Fe2PtNi5 (Pmm2), +2% uniaxial strain along [001] / EAM (force field) / energy relative to the unstrained structure: 1.195 meV per atom / uniaxial stress σ (positive in tension): 1.791 GPa